{"formula": "Mo4PtGaN2", "sg": "P2/m, No. 10", "case": "(001) face", "xc": "DFT (r2SCAN)", "vacuum work function [eV]": 4.71}
{"formula": "Mg2Zn", "sg": "P-3, No. 147", "case": "(0001) face", "xc": "DFT (r2SCAN)", "vacuum work function [eV]": 3.85}
{"formula": "Nb2S", "sg": "P4/nmm, No. 129", "case": "(001) face", "xc": "r2SCAN+D4", "vacuum work function [eV]": 4.12}
{"formula": "kotulskite (PdTe)", "sg": "P63/mmc, No. 194", "case": "(20-21) face", "xc": "DFT (r2SCAN)", "vacuum work function [eV]": 4.90}